Computed values

Compound & Symmetry & Case & Theory & Remark & Result & measured \\
\hline
orthorhombic Si$_{4}$CGe$_{3}$ & Amm2 & - & TPSS & - & density of states N(E) averaged over approximately E$_{F}$ ± 0.2 eV 0.124 states/eV per atom & - \\
Li2PCl5 & I4/m & - & SevenNet-l3i5 (machine-learned potential) & - & minimum optical phonon frequency ω$_{min}$ at the Γ point (imaginary modes negative) -338.4 cm⁻¹ & - \\
beta-quartz GeO$_{2}$ & P6$_{2}$22 & - & DFT (LDA) & - & cell parameter a 5.351 Å; unit-cell parameter c 5.910 Å; ρ$_{calc}$ 3.556 g/cm^3; mean nearest-neighbor separation 1.739 Å; minimum first-shell coordination distance d$_{min}$ of O 1.739 Å; longest O–X distance (X = first-shell neighbor) 1.739 Å & GeO2 (phase not stated): density 4.228 g/cm³ (298 K) \\
galena (PbS) & - & at a pressure of 2 GPa & DFT-PBE & - & conduction-band effective mass 0.14 m₀ & PbS (Fm-3m): electron mass 0.16 m_e (300 K, n-type, 1-17e17 cm-3, apparent Faraday mass assuming spherical energy surfaces, Faraday rotation) \\
MnPd & Pm-3m & - & DFT-PBEsol & not the ground state & density of states N(E) averaged over approximately E$_{F}$ ± 0.2 eV 0.547 states/eV per atom; Fermi velocity averaged over the Fermi surface 6.122 10⁵ m/s; spin polarisation in the vicinity of the Fermi level -41.75 %; maximum atom-resolved spin moment 3.885 μB & MnPd (CuAuI type, P4/mmm): ordered moment 4.4 μB (for Mn, 298 K, neutron diffraction) \\
MoWS$_{2}$Se$_{2}$ & - & freestanding sheet, isotropic in-plane strain of +0.8% & hybrid DFT (HSE06) & - & conduction band minimum below the vacuum level 3.73 eV & - \\
Sn5Ge3O8 & Cm & at 1 GPa & rev-vdW-DF2 & - & average volume per atom 16.2 Å³ per atom & - \\
BiSbSe$_{3}$ & - & freestanding sheet, isotropic in-plane strain of +2.4% & DFT (LDA) & doubtful & directional harmonic mean hole mass ⟨1/m$_{h}$*⟩⁻¹ 0.881 m₀ & - \\
cubic TiSnSr$_{2}$O$_{6}$ & Fm$\bar{3}$m & under uniaxial strain of -1.2% in the [110] direction & rSCAN & - & calculated band gap 3.55 eV & - \\
rhombohedral In$_{4}$P$_{3}$As & R$\bar{3}$m & - & GFN1-xTB (tight binding) & without LO-TO splitting & maximum zone-center phonon frequency (no LO-TO splitting) 285 cm⁻¹ & - \\
trigonal V$_{6}$PN$_{2}$ & P$\bar{3}$1m & - & MACE-MPA-0 (machine-learned potential) & - & enthalpy of formation -0.73 eV atom⁻¹ & - \\
SiGe & Cm & +2.4% uniaxial strain along [010] & GFN1-xTB (tight binding) & - & calculated band gap 0.00 eV & Si0.5Ge0.5 (alloy, amorphous): optical gap 1.43 eV (film, hydrogenated a-Si,Ge:H, about 50 at.% Ge, magnetron sputtered, Tauc plot) \\
tetragonal Tl$_{2}$ClBr & P4mm & at the lattice parameters of Cs$_{2}$ClBr & DFT-PBE & - & mean nearest-neighbor separation 3.273 Å; mean first-shell distance at the Tl site 3.956 Å & - \\
MoVSn2Se8 & Pm & +1.6% biaxial strain in the (001) plane, other dimensions held & rev-vdW-DF2 & - & density of states N(E) averaged over approximately E$_{F}$ ± 0.4 eV 0.437 states/eV per atom; E$_{strain}$ 3.697 meV/atom; half-trace of the in-plane stress tensor (compression negative) 1.540 GPa & - \\
rhombohedral ZnPd$_{2}$Lu$_{4}$Mg & R$\bar{3}$m & -1.2% biaxial strain parallel to (0001) & MACE-MPA-0 (machine-learned potential) & - & average volume per atom 21.5 Å³ per atom & - \\
monoclinic V$_{2}$TiWO$_{8}$ & C2/m & - & DFT-PBE & - & average volume per atom 10.7 Å³ per atom & - \\
GeSi2N4 & Pm & at 20 GPa & HSE06@PBE & - & calculated minimum direct band gap 5.841 eV & - \\
GeMoCS & P-6m2 & - & MACE-MPA-0 (machine-learned potential) & - & enthalpy of formation 0.30 eV atom⁻¹ & - \\
orthorhombic CrB$_{2}$C$_{2}$ & Pnnm & - & DFT-PBE & - & cell parameter a 4.731 Å; unit cell dimension b 6.179 Å; unit-cell parameter c 2.738 Å & - \\
hexagonal Ga$_{2}$TeSe & P$\bar{6}$m2 & at a pressure of 3 GPa & r2SCAN+D3(BJ) & without LO-TO splitting & maximum zone-center phonon frequency (no LO-TO splitting) 314 cm⁻¹ & - \\
SbScSeTe$_{2}$ & - & freestanding sheet & DFT (r2SCAN) & doubtful: it includes the strain energy of another functional's geometry & enthalpy of formation -0.84 eV atom⁻¹ & - \\
cubic TiPbO$_{3}$ & Pm$\bar{3}$m & at a pressure of 5 GPa & DFT-PBE & - & compression modulus 194 GPa & TiPbO3 (tetragonal perovskite, P4mm): bulk modulus 82.4 GPa (298 K, Birch-Murnaghan fit with K0' fixed at 4, high-pressure X-ray diffraction) \\
tetragonal Fe$_{2}$YLaO$_{6}$ & P4/mmm & - & SevenNet-0 (machine-learned potential) & - & average volume per atom 12.1 Å³ per atom & - \\
Pt$_{2}$SnSSe$_{5}$ & - & freestanding sheet, +0.5% in-plane uniaxial strain perpendicular to the shortest lattice vector & DFT-PBEsol & doubtful: the k-points may have missed a band edge, or a crossing of bands & conduction band minimum below the vacuum level 4.57 eV & - \\